{"compound": "w-AlN", "system": "Si incorporated on the N sublattice, charge -1, atom: Al with 3 N at 1.89 to 1.90 Å and 1 Si at 2.19 Å, 2.2 Å from the defect", "method": "r2SCAN", "QTAIM atomic charge of Al in the ground state [e]": 2.29, "Δq_Bader(Al) relative to the pristine bulk [e]": -0.11}
{"compound": "clean α-Al₂O₃(0001) surface", "system": "surface Al atom (bonded to 6 O; 0.7 Å below the adsorbate-free surface's top heavy atom) beside reacted SiH3Cl (split into SiH3 (on O) and Cl (on Al)), coverage = 0.73/nm2", "method": "r2SCAN on r2SCAN+rVV10 geometries", "remark": "other products may be lower", "atoms-in-molecules (AIM) charge on Al in the ground state [e]": 2.49, "Bader charge on Al in the core-hole state, including the charge of the hole [e]": 2.93}